Task: estimate the HSE06 result for P on Se's site in Ge4Se3S (P-1) (an ordered alloy, on the 2i site with 3 Ge neighbours at a mean 2.56 Å).
Answer: r_min(P–Se), charge state q = +1 2.33 Å, magnitude of the P displacement from its lattice site for defect charge +1 0.84 Å, r_min(P–Ge), charge state q = -1 2.43 Å and magnitude of the P displacement from its lattice site for defect charge -1 0.10 Å